First-principles data

Co(C3H6NO2)(H2O)4⁺ (aq), octahedral, quartet, ligand bound by 1 amine N and 1 carboxyl O; ligand, in any protonation state: β-alaninate by B3LYP-D4/C-PCM with 12 explicit outer waters -> mean bond length from Co to the ligand's amine N 2.130 Å, mean bond length from Co to the ligand's carboxyl O 2.132 Å, mean bond length from Co to water 2.152 Å, number of hydrogen bonds donated to the outer waters 9, number of hydrogen bonds accepted from the outer waters 5